| crystal | case | functional | remark | result |
|---|---|---|---|---|
| N2H4(ads) → 2 NH2(ads) on Rh(211) with 5.6 preadsorbed Cl atoms per nm² | 1.07 nm² cell | harmonic transition-state theory on RPBE//rev-vdW-DF2 | any barrier to entering the layer is left out | log10(reaction probability per collision from the gas) at 300 °C, site blocking by the layer ignored -2.1 |
| conversion of adsorbed HCOOH to adsorbed CHOH plus adsorbed oxygen on Ru(0001) covered beforehand by 1.3 hfac per nm² | 1.59 nm² cell, hfac: hexafluoroacetylacetonate | harmonic transition-state theory on rev-vdW-DF2 | this method missed its lab check on clean surfaces' barriers; any barrier to entering the layer is left out | log10(reaction probability per collision from the gas) at 300 °C, site blocking by the layer ignored -3.2 |
| reaction MoH2(EtCp)2* → MoH2(EtCp)* + (EtCp)* on Mo(110) precovered with 9.1 H per nm² | 1.75 nm² cell | harmonic transition-state theory on optB88-vdW//rev-vdW-DF2 | the same calculation in rev-vdW-DF2 missed its lab check on clean surfaces' barriers; only an estimate, as no saddle converged; may be too fast, as any rise to the separated fragments isn't counted | log10(reaction probability per collision from the gas) at 300 °C, site blocking by the layer ignored 0.0 |
| the reaction Ir(EtCp)(chd)* → Ir(EtCp)* + chd* on Ir(211) precovered with 7.7 CO per nm² | 1.82 nm² cell, chd: 1,3-cyclohexadiene | harmonic transition-state theory on r2SCAN+rVV10//rev-vdW-DF2 | the same calculation in rev-vdW-DF2 missed its lab check on clean surfaces' barriers; the barrier may be far too high, as the path may not begin at the reactant's lowest pose; the saddle has no imaginary mode on a rigid slab; may be too fast, as any rise to the separated fragments isn't counted | log10(reaction probability per collision from the gas) at 300 °C, site blocking by the layer ignored 0.0 |
| dissociation of adsorbed Si3H8 into SiH3SiHSiH3* and H* on Si-terminated TaSi2(10-12) bearing 7.9 CH3 per nm² | 1.53 nm² cell | harmonic transition-state theory on optB88-vdW//rev-vdW-DF2 | the same calculation in rev-vdW-DF2 missed its lab check on clean surfaces' barriers; the layer has a lower arrangement that the search missed; the saddle has no imaginary mode on a rigid slab; the surface itself rearranges; counts from the reactant's rearranged layer; the top may be too high, as its layer is in a higher form than the reactant's; any barrier to entering the layer is left out; the saddle is mainly another motion than the bond's breaking; further bonds break past the saddle | log10(reaction probability per collision from the gas) at 300 °C, site blocking by the layer ignored -19.1 |
| reaction NiCp(NO)* → Ni(NO)* + (Cp)* on Ni-terminated δ-Ni2Si(100) (axes b < a < c) precovered with 3.8 Cl per nm² | 1.05 nm² cell | harmonic transition-state theory on optB88-vdW//rev-vdW-DF2 | the same calculation in rev-vdW-DF2 missed its lab check on clean surfaces' barriers; the barrier may be too high, as the path starts above the reactants' lowest state; the layer rearranges into a higher form than its reference, and a lower one may exist; may be too fast, as any rise to the separated fragments isn't counted | log10(reaction probability per collision from the gas) at 300 °C, site blocking by the layer ignored 0.0 |
| Al(CH3)3* → Al(CH3)2* + CH3* step on Al-terminated Al3Ti(110) already holding 3.6 CH3CH(CH3)O* per nm² | 1.4 nm² cell | harmonic transition-state theory on r2SCAN+rVV10//rev-vdW-DF2 | the same calculation in rev-vdW-DF2 missed its lab check on clean surfaces' barriers; the saddle has no imaginary mode on a rigid slab; the layer rearranges into a higher form than its reference, and a lower one may exist | log10(reaction probability per collision from the gas) at 300 °C, site blocking by the layer ignored -7.8 |
| HCl* → Cl* + H* on Si-terminated CoSi2(111) with 9.9 Cl/nm² preadsorbed | 1.12 nm² cell | harmonic transition-state theory on r2SCAN+rVV10//rev-vdW-DF2 | the same calculation in rev-vdW-DF2 missed its lab check on clean surfaces' barriers; the layer has a lower arrangement that the search missed; the surface itself rearranges; counts from the reactant's rearranged layer; may include a further rebuilding of the surface | log10(reaction probability per collision from the gas) at 300 °C, site blocking by the layer ignored -10.5 |
| the reaction Co(CH2CHCH2)(CO)3* → Co(CH2CHCH)(CO)3* + H* on Co/Si-terminated CoSi(100) precovered with 6.4 Cl per nm² | 1.56 nm² cell | harmonic transition-state theory on RPBE//rev-vdW-DF2 | the barrier may be too high, as the path starts above the reactants' lowest state; the surface itself rearranges; the layer rearranges into a higher form than its reference, and a lower one may exist; any barrier to entering the layer is left out; may be too fast, as any rise to the separated fragments isn't counted | log10(reaction probability per collision from the gas) at 300 °C, site blocking by the layer ignored -30.3 |
| the reaction SiH3Cl* → SiH2Cl* + H* on Si-terminated IrSi(011) (axes b < a < c) precovered with 4.4 PF3 per nm² | 1.57 nm² cell | harmonic transition-state theory on r2SCAN+rVV10//rev-vdW-DF2 | the same calculation in rev-vdW-DF2 missed its lab check on clean surfaces' barriers; any barrier to entering the layer is left out | log10(reaction probability per collision from the gas) at 300 °C, site blocking by the layer ignored -2.1 |
| reaction Pt(CH3)2(CO)2* → Pt(CH3)(CO)2* + CH3* on Si-terminated PtSi(011) (axes b < a < c) precovered with 15.8 Si per nm² | 1.58 nm² cell | harmonic transition-state theory on RPBE//rev-vdW-DF2 | the barrier may be too high, as the path starts above the reactants' lowest state; the surface itself rearranges; the search may have missed a lower arrangement of the layer; may be too fast, as any rise to the separated fragments isn't counted | log10 of the fraction of gas-phase collisions with the surface that lead to reaction at 300 °C -13.3 |
| reaction AlH3(N(CH3)3)* → AlH3* + N(CH3)3* on Al/Ni-terminated NiAl(110) precovered with 3.0 (EtCp) per nm² | 1.64 nm² cell | harmonic transition-state theory on optB88-vdW//rev-vdW-DF2 | the same calculation in rev-vdW-DF2 missed its lab check on clean surfaces' barriers; the layer rearranges into a higher form than its reference, and a lower one may exist; any barrier to entering the layer is left out; only an estimate, as no saddle converged; may be too fast, as any rise to the separated fragments isn't counted | log10(reaction probability per collision from the gas) at 300 °C, site blocking by the layer ignored -3.2 |